crystal & system & theory & remark & result \\
\hline
clean RuAl(110) surface & surface Ru atom (bonded to 6 Al and 4 Ru, and to 2 C and Ru of the adsorbate; 0.3 Å above the adsorbate-free surface's top heavy atom; one of 2 alike) beside intact adsorbed (2,4-dimethylpentadienyl)(ethylcyclopentadienyl)ruthenium, coverage 1.00 × 10¹⁴ cm⁻² & PBEsol ΔSCF on r2SCAN+rVV10 geometries & its lab check passed, but had no case like this; partly dissociated, with a bond stretched by over 18%; its calibration, in a metal, may not carry over & Ru 3d5/2 BE (vs. EF, one-point calibration to experiment) 279.21 eV \\
bare Ru(0001) & surface Ru atom (bonded to H and 9 Ru, and to C of the adsorbate; level with the adsorbate-free surface's top heavy atom) beside reacted EtI (split into C2H5 (on Ru) and I (on Ru)), coverage 0.99 per nm² & r2SCAN ΔSCF on r2SCAN+rVV10 geometries & its lab check passed, but had no case like this; other products may be lower & Ru 3d5/2 BE (vs. EF, one-point calibration to experiment) 279.78 eV; Ru 3d5/2 CLS relative to the substrate component -0.22 eV; Ru 3d5/2 initial-state shift vs. the substrate line -0.19 eV; final-state term of ΔEB(Ru 3d5/2) relative to the substrate peak -0.03 eV \\